PBEsol run on Au3Ag4, slab cut parallel to the (001) plane, approx. thickness 12 Å, Hg instead of the outermost Ag finished: mean nearest-neighbour (NN) spacing = 2.756 Å, thickness between the outermost atoms = 11.34 Å, minimum distance d_min from a substitution site to any atom in the rest of the slab = 2.916 Å
HSE03+SOC run on ZrNb2CN2 [P-3m1], lead on the zirconium site (Pb_Zr), 1/4 substitution finished: mean density of states in a window of roughly ±0.4 eV centred on E_F = 0.298 states/eV per atom
r2SCAN+SOC run on MgAuCu2 [I4/mmm], Pd substituting for Au, 20% Pd finished: mean density of states in a window of roughly ±0.4 eV centred on E_F = 0.291 states/eV per atom
r2SCAN run on Ca4Sb2N, slab cut parallel to the (100) plane, thickness t ≈ 10 Å (ordered-cell indices), Sr substitution at the outermost Ca sites finished: mean density of states in a window of roughly ±0.2 eV centred on E_F = 0.878 states/eV per atom